DFT (r2SCAN) predicts that interstitial Si atom in the vicinity of the SiO2/Si3N4 interface (depth 2.3 Å in amorphous Si3N4 measured from interface 1, bonds to 2 N in the +2 charge state and to 1 N and 3 Si in the -2 state) (remark: one site in one model; includes a wider rearrangement of the stack; the same calculation in HSE06 missed its lab check) has a transition level above valence band of amorphous Si3N4 (0/-1) of 2.29 eV.